First-principles data

formula; symmetry; system; functional; remark; result
Li; Fm-3m; (110) surface, 10.7 Å film; LDA; -; density of states within about 0.2 eV of the Fermi level 0.533 states/eV per atom
intermetallic AlW₂ (001) surface; Fmmm; 6.5 Å film; r²SCAN; -; density of states within about 0.2 eV of the Fermi level 1.113 states/eV per atom
Fe; -; (0001)-oriented slab, about 10 Å thick, with Ni for the outermost Fe; GGA-PBE; doubtful; "density of states within about 0.2 eV of the Fermi level 1.441 states/eV per atom; spin polarisation near the Fermi level -20.55 %; largest spin moment on one atom 1.342 μB"
PtCoOSe; R3m; (11-20) surface, 4.6 Å film; GGA-PBE; -; density of states within about 0.2 eV of the Fermi level 1.008 states/eV per atom
hexagonal close-packed Rh (0001) surface; -; 10.8 Å film; GGA-PBEsol; -; density of states within about 0.2 eV of the Fermi level 1.673 states/eV per atom
vanadium tungsten silicide VW₂Si₆; Fmmm; (001)-oriented surface, 20.4 Å film; WC; -; density of states within about 0.2 eV of the Fermi level 0.454 states/eV per atom
B33 HfNi (001) surface; Cmcm; 10.2 Å film; GGA-PBE; -; density of states within about 0.2 eV of the Fermi level 0.799 states/eV per atom
thorium antimonide ThSb; -; (001)-oriented slab, about 13 Å thick, with Bi for the outermost Sb; r2SCAN+rVV10; -; density of states within about 0.2 eV of the Fermi level 0.636 states/eV per atom